Crystal; Symmetry; Case; Method; Calculated band gap [eV]
tetragonal Zr3GeO8; I-42m; start: r²SCAN; GW (G0W0@r2SCAN); 6.15
hexagonal Hg3Nb13N12; P-6m2; -; DFT-r2SCAN; 0.00